Computed values

formula  case  method  remark  barrier height from the separately adsorbed reactants [eV]
bimolecular surface reaction of Al(CH3)3Br and MoO2Br adsorbates to Al(CH3)2Br and MoO2(CH3)Br adsorbates on the (110) face of molybdenum  -  RPBE//rev-vdW-DF2  an adsorbate has partly split; a pose with a barely broken bond is lower; the path may rise further; only an estimate, as no saddle converged; a reactant or product has no intact minimum; further bonds break past the saddle  0.92
the reaction Ru(cod)(CO)3* + O* → Ru(CO)3* + cyclo[CH(O)CH2CH2CHCHCH2CH2CH]* on Ru(0001)  cod: 1,5-cyclooctadiene  RPBE//rev-vdW-DF2  a ligand is bound by another atom than usual; the barrier may be too low, as DFT didn't follow the whole path; a much lower path may exist; only an estimate, as no saddle converged  3.55